r²SCAN+U predicts that Li2UBr6 (C2/m) has an elastic tensor component C$_{44}$ of 10.1 GPa, an elastic tensor component C$_{55}$ of 7.3 GPa, an elastic tensor component C$_{66}$ of 7.0 GPa, an elastic tensor component C$_{15}$ of 0.8 GPa, an elastic tensor component C$_{25}$ of 0.3 GPa and an elastic tensor component C$_{35}$ of -2.7 GPa. r²SCAN+rVV10 gives Cs$_{2}$GeSe$_{3}$ (C2/m, No. 12) an elastic tensor component C$_{11}$ of 26.7 GPa, an elastic tensor component C$_{12}$ of 3.6 GPa, an elastic tensor component C$_{13}$ of 11.8 GPa, an elastic tensor component C$_{22}$ of 37.7 GPa, an elastic tensor component C$_{23}$ of 7.0 GPa and an elastic tensor component C$_{33}$ of 36.5 GPa. DFT (r2SCAN) gives Rh$_{17}$S$_{15}$ (Pm$\bar{3}$m, No. 221) an elastic tensor component C$_{11}$ of 291 GPa, an elastic tensor component C$_{12}$ of 115 GPa and an elastic tensor component C$_{44}$ of 71.1 GPa. DFT (r2SCAN) predicts that MgRuGa2 (P21/c) has an elastic tensor component C$_{44}$ of 67.8 GPa, an elastic tensor component C$_{55}$ of 51.2 GPa, an elastic tensor component C$_{66}$ of 40.5 GPa, an elastic tensor component C$_{15}$ of 6.6 GPa, an elastic tensor component C$_{25}$ of 12.2 GPa and an elastic tensor component C$_{35}$ of 23.0 GPa. DFT (r2SCAN) gives CsRe$_{3}$O$_{6}$F$_{10}$ (P$\bar{1}$, No. 2) an elastic tensor component C$_{45}$ of 0.9 GPa, an elastic tensor component C$_{46}$ of -0.2 GPa and an elastic tensor component C$_{56}$ of 0.6 GPa. DFT (r2SCAN) predicts that Ag$_{2}$AsS$_{3}$ (Imm2, No. 44) has an elastic tensor component C$_{11}$ of 117 GPa, an elastic tensor component C$_{12}$ of 35.7 GPa, an elastic tensor component C$_{13}$ of 54.7 GPa, an elastic tensor component C$_{22}$ of 65.4 GPa, an elastic tensor component C$_{23}$ of 40.5 GPa and an elastic tensor component C$_{33}$ of 50.6 GPa. DFT (r2SCAN) gives MgCoSn$_{2}$ (Cmcm, No. 63) an elastic tensor component C$_{11}$ of 126 GPa, an elastic tensor component C$_{12}$ of 58.3 GPa, an elastic tensor component C$_{13}$ of 74.0 GPa, an elastic tensor component C$_{22}$ of 152 GPa, an elastic tensor component C$_{23}$ of 56.5 GPa and an elastic tensor component C$_{33}$ of 137 GPa. DFT (r2SCAN) predicts that TaW$_{3}$Mo$_{4}$ (Pmmm, No. 47) has an elastic tensor component C$_{11}$ of 504 GPa, an elastic tensor component C$_{12}$ of 169 GPa, an elastic tensor component C$_{13}$ of 171 GPa, an elastic tensor component C$_{22}$ of 455 GPa, an elastic tensor component C$_{23}$ of 224 GPa and an elastic tensor component C$_{33}$ of 451 GPa. DFT (r2SCAN) gives CaCuAg (P2$_{1}$/c, No. 14) an elastic tensor component C$_{11}$ of 88.9 GPa, an elastic tensor component C$_{12}$ of 42.8 GPa, an elastic tensor component C$_{13}$ of 57.1 GPa, an elastic tensor component C$_{22}$ of 82.6 GPa, an elastic tensor component C$_{23}$ of 43.1 GPa and an elastic tensor component C$_{33}$ of 80.4 GPa. DFT (r2SCAN) predicts that Ni$_{2}$PdB (Cmcm, No. 63) has an elastic tensor component C$_{11}$ of 276 GPa, an elastic tensor component C$_{12}$ of 209 GPa, an elastic tensor component C$_{13}$ of 235 GPa, an elastic tensor component C$_{22}$ of 316 GPa, an elastic tensor component C$_{23}$ of 159 GPa and an elastic tensor component C$_{33}$ of 271 GPa. DFT (r2SCAN) gives AgCrSnSe$_{2}$S$_{2}$ (Imm2, No. 44) an elastic tensor component C$_{44}$ of 36.9 GPa, an elastic tensor component C$_{55}$ of 35.0 GPa and an elastic tensor component C$_{66}$ of 16.9 GPa. r²SCAN+rVV10 predicts that Y$_{5}$PSe$_{5}$ (C2/m, No. 12) has an elastic tensor component C$_{11}$ of 137 GPa, an elastic tensor component C$_{12}$ of 23.9 GPa, an elastic tensor component C$_{13}$ of 42.2 GPa, an elastic tensor component C$_{22}$ of 190 GPa, an elastic tensor component C$_{23}$ of 23.4 GPa and an elastic tensor component C$_{33}$ of 141 GPa. r²SCAN+U gives Mn3Sn(PO4)6 (P1) an elastic tensor component C$_{24}$ of -9.2 GPa, an elastic tensor component C$_{25}$ of 3.1 GPa, an elastic tensor component C$_{26}$ of 0.4 GPa, an elastic tensor component C$_{34}$ of -2.5 GPa, an elastic tensor component C$_{35}$ of 2.7 GPa and an elastic tensor component C$_{36}$ of -0.1 GPa. DFT (r2SCAN) gives LaNiGeSi (Cmcm, No. 63) an elastic tensor component C$_{44}$ of 80.3 GPa, an elastic tensor component C$_{55}$ of 58.8 GPa and an elastic tensor component C$_{66}$ of 74.9 GPa. DFT (r2SCAN) predicts that Cu$_{3}$WO$_{6}$ (Pa$\bar{3}$, No. 205) has an elastic tensor component C$_{11}$ of 202 GPa, an elastic tensor component C$_{12}$ of 95.1 GPa and an elastic tensor component C$_{44}$ of 60.7 GPa. DFT (r2SCAN) predicts that AgZnCo4Se8 (F-43m) has an elastic tensor component C$_{11}$ of 132 GPa, an elastic tensor component C$_{12}$ of 74.1 GPa and an elastic tensor component C$_{44}$ of 30.0 GPa.